{"formula": "monoclinic PbTi3O7", "sg": "P2_1/m", "xc": "HSE06 with independent particles", "Vd (HSE06 bands)": 25.3, "HSE06 high-frequency dielectric constant in the independent-particle approximation": 4.20, "α_HSE06(193 nm) [per μm]": 86.99}
{"formula": "trigonal Sr3Fe2TeO9", "sg": "P-3m1", "xc": "HSE06 with independent particles", "Vd (HSE06 bands)": 23.9, "HSE06 high-frequency dielectric constant in the independent-particle approximation": 4.00, "α_HSE06(193 nm) [per μm]": 49.68}
{"formula": "rhombohedral ZrOS (zirconium oxysulfide)", "sg": "R-3m", "xc": "HSE06 with independent particles", "Vd (HSE06 bands)": 13.7, "HSE06 high-frequency dielectric constant in the independent-particle approximation": 5.41, "α_HSE06(193 nm) [per μm]": 49.04}